[r2SCAN+rVV10] MgCd2Se2Te in Cm: calculated electronic band gap = 1.2 eV
[DFT-HSE06] MgCd2PClI2 in No. 6, using the MgCd2AsClI2 cell parameters: calculated electronic band gap = 2.4 eV
[DFT-r2SCAN] MgZrN2 in No. 141, (001) plane strained biaxially by -3%: calculated electronic band gap = 1.1 eV
[PBE0-1/3] Mg2ZnN2 in No. 139, uniaxial strain ε = -2% along [100]: calculated electronic band gap = 2.4 eV
[DFT-HSE06] Lu2BiAsO8 in No. 5, (001) plane strained biaxially by +1.2% (remark: doubtful: the cells may differ in a second way, such as a distortion that only some of them made, so their differences needn't come from the stated change): calculated electronic band gap = 3.1 eV
[BEEF-vdW] Mo3S3Se2Te in No. 156: calculated electronic band gap = 0.0 eV
[optB88-vdW] Au4S4IBr3 in P1: calculated electronic band gap = 0.3 eV
[M08-SO] Ba3SrNb2O9 in No. 164, (0001) plane strained biaxially by -2.4%: calculated electronic band gap = 7.5 eV